First-principles data

CdSnSe2Te in R3m, rhombohedral was studied in rVV10, where its volume per atom equals 27.7 Å³/atom. Within r2SCAN+D3(BJ), PbSn in P4/mmm, tetragonal is found to have a volume per atom of 30.2 Å³/atom. SnGe9 in Imm2 (+2.25% uniaxial strain along [100]) was studied in CHGNet 0.3.0 (machine-learned potential), where its volume per atom equals 25.1 Å³/atom. n = 3 Ruddlesden–Popper Sr4Ti3O10 was studied in PBEsol, where its volume per atom equals 12.5 Å³/atom.